Calculated properties

Crystal; Symmetry; Method; Real part ε_1 of the complex permittivity for 633 nm light; ε_2 at 633 nm
Sc₄IrAu₃; P4/mmm; r2SCAN; -3.7; 6.2
Y₃Ag₄Zn₂; C2/m; r2SCAN; -12; 10
VZn₃; P4/mmm; r2SCAN; 5.7; 22
Ni9CuZn2; P4/mmm; r2SCAN; -11; 18
TaWCrMn; F4̄3m; r2SCAN; 4.0; 45
In₉Ga₂Bi; P4/mmm; r2SCAN; -39; 22
Dy2Mo3Si4; P21/c; r2SCAN; 6.8; 19
TaCrMnGa; F-43m; r2SCAN; 22; 22
Ca₃Cu₂Zn₇; R3̄m; r2SCAN; -19; 9.8
LaFeSn₃; I4mm; r2SCAN; 2.1; 23
BaPd₃In₂; Cmcm; r2SCAN; -7.0; 14
SrPtAl; P4/nmm; r2SCAN; -1.1; 15
La₂SbS; P3̄m1; r2SCAN+rVV10; 5.6; 6.1
Au₄In; C2/m; r2SCAN; -16; 11
AgMnOTe; P4/nmm; r2SCAN; 3.9; 0.89
Sn4Sb3; R-3m; r2SCAN+rVV10; -36; 30
Mg₂Ag₂Au; C2/m; r2SCAN; -13; 11
YIr₂Al₂; I4/mmm; r2SCAN; -3.9; 19
Ba₂MgSn₆; P3̄m1; r2SCAN; -0.86; 21
Nb₃Rh; Fm3̄m; r2SCAN; -17; 48
Ni9SnSb2; P4/mmm; r2SCAN; -11; 20
LaNiIn₃; I4mm; r2SCAN; 1.9; 20
FeCuP; P4/nmm; r2SCAN; -0.57; 27
Zn₂Ga₃; P3̄m1; r2SCAN; -40; 22